Task: estimate the r2SCAN result for an O atom (bonded to 2 Ga and 1 Zn; 2.72 Å from the defect) at an O vacancy holding two H (charge +2; as one H on metal and a hydroxyl; the missing O was bonded to 2 Ga and 1 Zn; nearest metals Ga at 1.7 Å, Ga at 2.1 Å, Zn at 2.2 Å, Zn at 3.3 Å and Zn at 3.5 Å) in amorphous Ga-Zn oxide (Ga:Zn = 1:1) (remark: not checked against measurements; a learned potential made the glass; without the cell's charged background, about 0.2 eV higher per unit of positive charge; with the core hole its sign may differ).
Answer: initial-state O 1s core-level shift (CLS) from the mean O binding energy in the defect-free film 0.52 eV and initial-state oxygen 1s core-electron binding energy minus that of the same atom without the defect -0.03 eV

Q: What does r2SCAN+rVV10 give for tetragonal (P42/nmc) HfO2 with Sc on 6.25% of the cation sites, compensating vacancies on 1.56% of the O sites and uncompensated vacancies on 1.56% of the O sites (stress-free, one quasi-random Hf30Sc2O62 cell) (remark: this method missed its lab check; the tetragonal cell is distorted, and is tetragonal only on average)?
A: The E − E_Pca2_1 is 46.4 meV per formula unit.

Q: What does HSE06 give for a single oxygen vacancy flanked by 2 N that substitute for 2 O, near the interface of amorphous Al2O3 on amorphous InGaZn4O7 (depth in a-Al2O3 = 0.1 Å, relative to interface 1) (remark: one site in one model; the defect moves or rebonds away from this site; this method missed its lab check)?
A: The one third of the trace of the 14N hyperfine tensor A, atom with the most spin, charge state +3 is 35.9 MHz.

Task: estimate the DD-PBE0 on HSE06 geometries result for a defect pair of Sn on a lattice site and interstitial Si in silicon (Si) (charge +1, spin 1/2, about Cs symmetry, nucleus: Sn with 5 Si at 2.52 to 2.68 Å, part of the defect, 2.68 Å from the atom with the most spin) (remark: this charge is never the stable one; rough, as it's sensitive to the k-mesh; the isotropic part lacks core polarization).
Answer: Fermi contact term of the ¹¹⁹Sn hyperfine interaction -24.4 MHz and ¹¹⁹Sn dipolar hyperfine coupling T (A∥ = a_iso + 2T) -3.42 MHz